At the RPBE level, a pseudomorphic Pt overlayer on clean cubic TaN(100) (remark: the same calculation in r2SCAN+rVV10 missed its lab check on wetting; a layer relaxed to another structure in this method; includes a change of the substrate itself; a soft, vacancy-free slab, unlike the real crystal) shows a ΔE_f (ML 3) per atom vs. unstrained bulk metal of 0.20 eV.